DFT results

1. amorphous HfOF$_2$, ligand transfer F* + Al(CH3)3 → CH3* + AlF(CH3)2, which hands CH3 to a top Hf atom (originally bonded to 6 F), simulation cell with a 1.39 nm² cross-section parallel to the surface: r2SCAN+rVV10 (remark: one site of one small amorphous model) length of the newly formed C-Hf bond in the product 2.16 Å
2. rock-salt PbSe (Fm-3m), Y on Pb's site, in the growth that favours it most, with chemical potentials relative to the elements of -3.49 eV for Y and 0 eV for Pb: r2SCAN+rVV10 with HSE06 band edges + a hydrogenic model with r2SCAN's band mass (remark: not checked against measurements) formation energy in the 0 charge state with the Fermi level at the valence band maximum 0.06 eV
3. gallium zinc oxide (amorphous, 1 Ga per 5 Zn), O atom (bonded to 4 Zn; 3.50 Å from the defect) at interstitial H (charge -1; as a hydroxyl; nearest metals Zn at 2.3 Å, Zn at 2.5 Å, Zn at 2.8 Å, Zn at 3.0 Å and Zn at 3.4 Å): DFT (r2SCAN) (remark: such values missed their lab check; a learned potential made the glass; metals trap two of the electrons, and in HSE06 such forms are almost never as stable as charge +1; includes a lasting rearrangement of the glass) ¹⁷O C_Q 3.72 MHz, quadrupole asymmetry parameter η 0.38
4. OsSi (Pm$\bar{3}$m, #221), unsupported nanowire of diameter 1.52 nm with its axis along [100], made, 42 atoms per unit cell, composition Os$_{21}$Si$_{21}$: PBEsol + non-self-consistent spin-orbit coupling on rescaled r2SCAN geometries g(E$_F$), electronic density of states per atom at the Fermi level 0.457 states/(eV atom)
5. AlH(CH$_3$)$_2$* scission to Al(CH$_3$)$_2$* + H* on Al-terminated RuAl (100) precovered by 3.1 C5H5 (Cp) nm⁻², 1.61 nm² of surface per periodic cell: RPBE//rev-vdW-DF2 (remark: this method puts whole depositions too far uphill; an adsorbed state may be short-lived) reaction energy for separately adsorbed reactants and products -0.08 eV
6. Ce-doped rocksalt ZnO with Ce on 2.08% of cation sites and charge-compensating cation vacancies on 2.08%, fully relaxed, single Zn$_{46}$CeO$_{48}$ SQS: DFT-LDA (remark: the same calculation in r2SCAN+rVV10 missed its lab check) energy relative to the wurtzite phase 185.6 meV per formula unit
7. gallium zinc oxide (amorphous, 1 Ga per 2 Zn), O atom (bonded to 2 Ga and 1 Zn; to 2 Ga and 2 Zn without the defect; 2.93 Å from the defect) at interstitial H (charge -1; as H on metal; nearest metals Zn at 1.6 Å, Zn at 1.7 Å, Ga at 2.7 Å, Zn at 3.0 Å and Ga at 3.5 Å): LAK on r2SCAN geometries (remark: such values missed their lab check; a learned potential made the glass; usually not the lowest form at this charge; includes a lasting rearrangement of the glass) ¹⁷O C_Q 3.53 MHz
8. bare Ir(111), Co atom (bonded to N and 3 C) of intact adsorbed Co(CO)3(NO), coverage 0.98 per nm²: r2SCAN+rVV10 (remark: at best metastable, as a reacted form is lower) bond distance R(Co–N) 1.62 Å, minimum Co–C bond length 2.03 Å, Co-C bond length (max) 2.05 Å, vertical position with respect to the top non-H surface atom prior to adsorption 2.2 Å
9. hydroxylated m-HfO$_2$(001) with 7.6 bridging OH/nm², band of the bend of OH bonded to two Hf (the 2nd highest in wavenumber of 3 such; 4 modes per cell), cell covering 1.1 square nanometres: HSE06-D3(BJ) (remark: such values missed their lab check in r2SCAN+rVV10) intensity-weighted mean harmonic frequency 722 cm-1
10. α-quartz GeO$_2$, $\mathrm{Be_{i}}$ diffusion, path: the lowest for long-range travel along one line, charge +2: DFT (PBEsol) (remark: not checked against measurements) lowest principal component of the activation elastic dipole tensor, transition state minus the orientation average of the ground state (positive if the crystal expands) -0.7 eV, intermediate principal component of the activation elastic dipole, saddle point minus orientation-averaged ground state (positive if it expands the crystal) 0.0 eV, highest principal value of the activation elastic dipole tensor (saddle point minus orientation-averaged ground state, positive for expansion) 1.3 eV
11. NbAl$_3$ (I4/mmm, #139), D0₂₂ structure, equibiaxial tensile loading of the (100) plane, plane normal stress-free: RPBE (remark: not checked against measurements; in r2SCAN an instability sets in before the peak) first-peak true stress of the perfect crystal in biaxial tension 15.1 GPa, engineering strain at the ideal biaxial strength 11 %
12. CH3NCH adsorbed on Al-terminated NiAl(100): r2SCAN+rVV10//rev-vdW-DF2 (remark: the same calculation in rev-vdW-DF2 missed its lab check) formation energy (gas-phase references: CH$_4$, NH$_3$, H$_2$) 0.88 eV
13. 3C-GaP, $\mathrm{Au_{Ga}}$: hybrid DFT (HSE06) (remark: a further charge may be stable) max. stable charge state q 0.00 e, lowest stable charge state -2 e
14. the second transition state in the aqueous cleavage of the Si-O bond of SiF-O at a corner of the cube Si8O12, whose other corners bear H (a cluster model of SiO2) by water, 3 further explicit waters, in pure water, associative path; at this point: Si-O breaks and 2 H transfers: B3LYP-D4/C-PCM Si–O(leaving group) distance 1.932 Å, magnitude of the imaginary frequency ν‡ 521 cm-1
15. wurtzite AlN, $\mathrm{Na_{Al}}$, charge +1, spin 3/2, about C3v symmetry, nucleus: Al with 4 N at 1.87 to 1.91 Å, 1.91 Å from the atom with the most spin, mean of 3 alike: PBEsol on HSE06 geometries ²⁷Al quadrupolar coupling constant 5.05 MHz, site spin magnetisation (Voronoi-cell integration) 0.003 electrons
16. amorphous indium gallium zinc oxide with an atomic ratio of In:Ga:Zn = 5:1:3, O atom (neighbours Zn at 2.00 Å (which has 4 O), In at 2.11 Å (5 O), Zn at 2.15 Å (4 O), In at 2.22 Å (5 O); 3.76 Å from the defect) at an O vacancy holding one H (charge -1; as H on metal; the missing O was bonded to 2 In and 2 Zn; nearest metals In at 1.6 Å, In at 2.0 Å, Zn at 2.1 Å, Zn at 3.2 Å and Zn at 3.5 Å): HSE06 ΔSCF on r2SCAN geometries (remark: not checked against measurements; a learned potential made the glass; metals trap two of the electrons, and in HSE06 such forms are almost never as stable as charge +1; without the cell's charged background, about 0.2 eV higher per unit of positive charge) XPS chemical shift ΔE$_b$ of the O 1s level relative to its mean in the defect-free film 0.24 eV
17. monoclinic Ga$_2$O$_3$, $\mathrm{Ca_{Ga}}$-$\mathrm{V_{O}}$ complex, charge 0, spin 1/2, on the O site with 3 Ga at a mean 1.91 Å and the Ga site with 6 O at a mean 2.00 Å, about C1 symmetry, nucleus: O with 4 Ga at 1.86 to 2.07 Å, 1.86 Å from the atom with the most spin: PBEsol on HSE06 geometries (remark: this charge is never the stable one) ¹⁷O isotropic hyperfine coupling constant -34.6 MHz, electron–nuclear dipolar coupling constant T for ¹⁷O (A∥ = A$_{iso}$ + 2T) -6.68 MHz, e²qQ/h for ¹⁷O -2.62 MHz, site spin magnetisation (Voronoi-cell integration) 0.043 electrons
18. (101) surface of α-cristobalite SiO$_2$ with 4.9 Q³ silanols per nm², reaction O-AlMeCl* + H → O-AlMe* + HCl (ligand's removal by a hydrogen atom; following O-H* + AlMe2Cl → O-AlMeCl* + CH4; the grafted Al is bonded to one O and one OH of the surface), calculated in a cell of 1.63 square nanometers: r2SCAN+rVV10 (remark: no other adsorption site was searched) ZPE correction to the pre-reaction adsorption energy 0.03 eV
19. complex of hydrogen with silicon-site phosphorus close to where Si$_4$O$_5$N$_2$ meets (001)-oriented Si, located in Si, interface 1 at a distance of 3.5 Å: TASK (remark: one site in one model; a metastable level in HSE06; its depth differs with its charge; the same calculation in HSE06 missed its lab check) (+2/+1) charge transition level above the Si VBM 0.59 eV
20. Cu_3 on bare Si(100)-p(2×2) with tilted (buckled) dimers, most favorable adsorption geometry found, cluster unreacted with the surface: r2SCAN+rVV10 (remark: this method missed its lab check; may include a change of the surface itself; an atom lies within the surface; includes the cost of raising sunken adatoms to the surface; the intact adatom is only metastable) binding energy per atom relative to isolated adatoms (positive = bound) 0.09 eV, energy cost of splitting off one atom as an isolated adatom 0.32 eV
21. bare Cu$_2$O (111) substrate, Si atom (in H8NSi3; bonded to 2 H and N, and to O of the surface) of reacted trisilylamine (split into H8NSi3 (on Cu and O) and H (on Cu)), adsorbed at an areal density of 0.81/nm²: HSE06 ΔSCF on r2SCAN+rVV10 geometries (remark: its lab check passed, but had no case like this; another termination may be more stable; the surface is metastable, as it has a lower form; other products may be lower) Si 2p3/2 binding energy (referenced to the vacuum level of the adsorbate-free surface, calibrated to one measured line) 106.80 eV
22. CaTiO$_3$ (perovskite, 8 f.u. cell, 1 Sr in place of Ca, 1 Hf in place of Ti), single stress-free SQS cell, P1, axes a$_{pc}$ ≤ b$_{pc}$ ≤ c$_{pc}$: r2SCAN+rVV10 (remark: not checked against measurements; the perovskite cell's tilts and polarity may come from its cation order) mean interoctahedral B–X–B bond angle 154.6 deg, max. cell-angle deviation from 90° 0.9 deg
23. periclase (MgO), $\mathrm{Rh_{Mg}}$, charge 0, spin 1/2, about D4h symmetry, nucleus: Rh with 6 O at 2.12 to 2.28 Å, part of the defect and with the most spin: DD-PBE0 on HSE06 geometries (remark: transition-metal guests' couplings missed their lab check; the orbital term is left out, and may be large) A$_{iso}$(¹⁰³Rh) 56.1 MHz, anisotropic ¹⁰³Rh hyperfine constant b (A∥ = a + 2b) -26.4 MHz
24. indium gallium oxide (amorphous, 1 In per 5 Ga), O atom (bonded to 3 Ga at 1.86 to 2.08 Å), defect-free quenched configuration #5: DFT (r2SCAN) (remark: such values missed their lab check; a learned potential made the glass) ¹⁷O C_Q 3.97 MHz, quadrupole asymmetry parameter η 0.27